Calculated properties

crystal, space group, system, theory, result
Ca9Bi3N2 (10-10), P-3m1, terminated by half a plane of CaBi over 2 Ca, r²SCAN+rVV10, "shift of the outer Ca atoms toward the vacuum, relative to the slab midplane -0.27 Å; shift of the outer Bi atoms toward the vacuum, relative to the slab midplane -0.20 Å"
Ca3InN3 (001), Cmcm, terminated by Ca3InN3 over Ca3InN3, r²SCAN, "shift of the outer In atoms toward the vacuum, relative to the slab midplane 0.19 Å"
Ca2Au2Pb (100), P4/mbm, terminated by half a plane of Pb over Au, r²SCAN, "shift of the outer Pb atoms toward the vacuum, relative to the slab midplane -0.20 Å"
Ni4FeS4 (101), I-42m, "terminated by half a plane of Ni over S, Ni, S and NiFe", r²SCAN, "shift of the outer Ni atoms toward the vacuum, relative to the slab midplane -2.00 Å"
NaCdSb, Pnma, "(100) surface, ending in Na over Cd", r²SCAN+rVV10, "shift of the outer Na atoms toward the vacuum, relative to the slab midplane -0.54 Å"
ScPd2Zn2 (001), C2/m, terminated by Zn over Pd, r²SCAN, "shift of the outer Zn atoms toward the vacuum, relative to the slab midplane -0.02 Å"
Hf2CuSb3 (001), P-4m2, terminated by Sb over Hf, r²SCAN, "shift of the outer Sb atoms toward the vacuum, relative to the slab midplane -0.08 Å"
Ca5As3, P63/mcm, "(10-11) surface, ending in half a plane of Ca over As", r²SCAN+rVV10, "shift of the outer Ca atoms toward the vacuum, relative to the slab midplane -0.46 Å"
CuO, P42/mmc, "(112) surface, ending in CuO over CuO", r²SCAN, "shift of the outer Cu atoms toward the vacuum, relative to the slab midplane -0.13 Å; shift of the outer O atoms toward the vacuum, relative to the slab midplane -0.04 Å"
BaMn2Ge2 (101), I4/mmm, terminated by half a plane of Ba over Mn, r²SCAN, "shift of the outer Ba atoms toward the vacuum, relative to the slab midplane -0.11 Å"
Ba8NiPdAu2 (10-1), P2/m, terminated by 2 Ba over 2 Ba and NiPdAu2, r²SCAN, "shift of the outer Ba atoms toward the vacuum, relative to the slab midplane -0.09 Å"
CaBiVO5 (011), Pbca, terminated by O over CaV, r²SCAN, "shift of the outer O atoms toward the vacuum, relative to the slab midplane 0.19 Å"
Sc5AsTe5, C2/m, "(010) surface, ending in Sc5AsTe5 over Sc5AsTe5", r²SCAN+rVV10, "shift of the outer Sc atoms toward the vacuum, relative to the slab midplane -0.24 Å; shift of the outer As atoms toward the vacuum, relative to the slab midplane -0.12 Å"
Co2N, Pnnm, "(100) surface, ending in half a plane of N over Co", r²SCAN, "shift of the outer N atoms toward the vacuum, relative to the slab midplane -0.16 Å"
Ca2NbN3, C2/c, "(11-1) surface, ending in half a plane of Ca2N2 over CaNb", r²SCAN, "shift of the outer N atoms toward the vacuum, relative to the slab midplane -0.18 Å; shift of the outer Ca atoms toward the vacuum, relative to the slab midplane -0.14 Å"
IrAl4Ge (001), I4_1/amd, terminated by half a plane of Al over IrGe, r²SCAN, "shift of the outer Al atoms toward the vacuum, relative to the slab midplane -0.38 Å"
K2H7P3O9 (101), P-1, "terminated by HO (out of HO3) over half a plane of H, PO, H, 2 O, half a plane of H, 2 O (out of HO3) and K", r²SCAN, "shift of the outer H atoms toward the vacuum, relative to the slab midplane -1.77 Å; shift of the outer O atoms toward the vacuum, relative to the slab midplane -1.66 Å"
Mg5Ga2, Ibam, "(010) surface, ending in half a plane of Mg over Mg and Ga", r²SCAN, "shift of the outer Mg atoms toward the vacuum, relative to the slab midplane -0.15 Å"
V2O3, C2/c, "(100) surface, ending in O over V", r²SCAN+U, "shift of the outer O atoms toward the vacuum, relative to the slab midplane -0.05 Å"
orthorhombic YCrO3 (001), -, terminated by O over 2 O and Y, r²SCAN+U, "shift of the outer O atoms toward the vacuum, relative to the slab midplane -1.43 Å"
V5Se4 (100), C2/m, terminated by Se over V, r²SCAN, "shift of the outer Se atoms toward the vacuum, relative to the slab midplane -0.02 Å"
KY2CuS4 (130), Cmcm, terminated by half a plane of Cu over K, r²SCAN, "shift of the outer Cu atoms toward the vacuum, relative to the slab midplane -0.52 Å"
Tb2Ni2In (001), Cmmm, terminated by half a plane of Tb over Ni2In, r²SCAN, "shift of the outer Tb atoms toward the vacuum, relative to the slab midplane -0.22 Å"
CaSc4Rh5 (101), P4/mmm, terminated by ScRh over ScRh and CaRh, r²SCAN, "shift of the outer Rh atoms toward the vacuum, relative to the slab midplane -0.17 Å; shift of the outer Sc atoms toward the vacuum, relative to the slab midplane -0.19 Å"